{"compound": "orthorhombic Zr5CrN6 (zirconium chromium nitride)", "space_group": "Pmmm", "method": "GGA-PBEsol", "E_f [eV per atom]": -1.70}